As1 Ga2 N1 (R3m)
functional: PBEsol
formation energy per atom: 0.10 eV atom⁻¹